Simulation summary

Compound	Space group	System	Functional	Remark	E_f [eV]
cubic TlNaRb2F6	Fm-3m, No. 225	Tl_Rb (q = 0) defect, 40-atom cell, from the pure elements	r2SCAN+D3(BJ)	-	2.43
triclinic ZnHgC4N4S4	P1, No. 1	C_N (q = 0) defect, 28-atom cell, from the pure elements	BLYP	doubtful: it includes the strain energy of another functional's geometry	2.72
Ti4CrAlN2	P-6m2	neutral Cr-on-Al antisite, 32-atom cell, from the pure elements	mBEEF	doubtful: it includes the strain energy of another functional's geometry	1.63
rhombohedral Sc3Y5Sb8	R-3m, No. 166	Sc_Y (q = 0) defect (site 1 of 3), 32-atom cell, from the pure elements	DFT-PBEsol	-	0.36
Cu2MnGeS4	Pmn21	neutral Ge-on-Mn antisite, 32-atom cell, from the pure elements	r2SCAN+rVV10	-	2.64
Ta2InSe2S2	Cm	neutral Se-on-In antisite, 35-atom cell, from the pure elements	r2SCAN+SOC	doubtful: it includes the strain energy of another functional's geometry	0.56
monoclinic V2Al2O7	C2/c, No. 15	v_V (q = 0) defect, 44-atom cell, from the pure elements	DFT-r2SCAN	doubtful: it includes the strain energy of another functional's geometry	6.44
orthorhombic Ga2In4PAs5	Pmm2, No. 25	V_In (q = 0) defect (site 3 of 4), 24-atom cell, from the pure elements	DFT-PBEsol	-	3.33
Hf3S2SeTe3	-	Se_Te (q = 0) defect in a sheet, 36-atom cell, from the pure elements	DFT-PBEsol	-	-0.74
monoclinic Ge2Sb4STe7	Cm, No. 8	V_Sb (q = 0) defect (site 2 of 4), 42-atom cell, from the pure elements	DFT (LDA)	doubtful: it includes the strain energy of another functional's geometry	1.60
orthorhombic GaPt3Ba2	Pmm2, No. 25	V_Pt (q = 0) defect (next to 3 Pt), 24-atom cell, from the pure elements	DFT-HSE06	doubtful: it includes the strain energy of another functional's geometry	0.88
cubic PdMoHf2	Fm-3m, No. 225	Hf_Mo (q = 0) defect, 32-atom cell, from the pure elements	DFT-r2SCAN	-	1.66
tetragonal Ga4Zn3PtBa2	P-4m2, No. 115	Ba_i (q = 0) defect, 30-atom cell, from the pure elements	MACE-MPA-0 (machine-learned potential)	-	3.05
rhombohedral ScBaB2O6	R-3, No. 148	Sc_i (q = 0) defect, 30-atom cell, from the pure elements	DFT-HSE06	doubtful: it includes the strain energy of another functional's geometry	-10.98
SnGeS2Se2	P3m1	neutral Se-on-Ge antisite, 24-atom cell, from the pure elements	PET-OMAD-S+D3(BJ) (machine-learned potential)	-	0.98
orthorhombic AuRh2La5	Fmmm, No. 69	Au_La (q = 0) defect (site 1 of 3), 32-atom cell, from the pure elements	r2SCAN+D3(BJ)	-	-1.55
MnAsS4	-	As_S (q = 0) defect (next to 1 As and 2 Mn) in a sheet, 36-atom cell, from the pure elements	MACE-MPA-0 (machine-learned potential)	-	0.78
hexagonal Rh6B2Sn3Bi2	P-62m, No. 189	V_B (q = 0) defect (site 2 of 2), 26-atom cell, from the pure elements	DFT-HSE06	doubtful: it includes the strain energy of another functional's geometry	1.88
trigonal Zn6S3Se2Te	P3m1, No. 156	V_Se (q = 0) defect (site 2 of 2), 36-atom cell, from the pure elements	DFT-HSE06	-	3.92
hexagonal SnGe5	P63mc, No. 186	V_Ge (q = 0) defect (site 4 of 5), 48-atom cell, Ge-rich	MACE-MPA-0 (machine-learned potential)	-	0.82
cubic RuNb3	Fm-3m, No. 225	C_i (q = 0) defect, 32-atom cell, from the pure elements	PET-MAD-S 1.6 (machine-learned potential)	-	-0.09
MgLa2Zn3In4	P-4m2	neutral Zn-on-In antisite (site 1 of 3), 30-atom cell, from the pure elements	WC	doubtful: it includes the strain energy of another functional's geometry	0.26
Sr3Al2SnGe	Imm2	neutral Ge vacancy, 35-atom cell, from the pure elements	DFT-HSE06	doubtful: it includes the strain energy of another functional's geometry	2.63
RaCo2F6	P-31m	neutral Li interstitial, 27-atom cell, from the pure elements	DFT-PBEsol	-	-1.29
trigonal WTiN2	P3m1, No. 156	V_N (q = 0) defect (next to 4 W), 32-atom cell, from the pure elements	DFT-HSE06	doubtful: it includes the strain energy of another functional's geometry	0.95
Mo4Ge3Si5	P4mm	neutral Si vacancy (site 2 of 5), 48-atom cell, from the pure elements	r2SCAN+D3(BJ)-ATM	-	2.34
rhombohedral ZrBi2CaO6	R3, No. 146	V_O (q = 0) defect (2-fold site), 30-atom cell, from the pure elements	SevenNet-l3i5 (machine-learned potential)	-	4.63
SrCuGe	P4/nmm	neutral Sr-on-Cu antisite, 24-atom cell, from the pure elements	DFT-r2SCAN	-	1.94
Ca2S	R-3m	neutral S vacancy, 24-atom cell, Ca-rich	DFT-r2SCAN	-	0.44
tetragonal Zn2CuPt2Ti2Mg	P-4m2, No. 115	V_Pt (q = 0) defect (8-fold site), 32-atom cell, from the pure elements	PET-OMat-S (machine-learned potential)	-	2.99
orthorhombic LaSrSi3	Cmcm, No. 63	La_Sr (q = 0) defect, 30-atom cell, from the pure elements	PET-OMAD-S (machine-learned potential)	-	-0.70
monoclinic Al3Ru8Ti5	P2/m, No. 10	Ru_Ti (q = 0) defect (next to 1 Al, 8 Ru and 5 Ti), 32-atom cell, from the pure elements	DFT-r2SCAN	-	2.83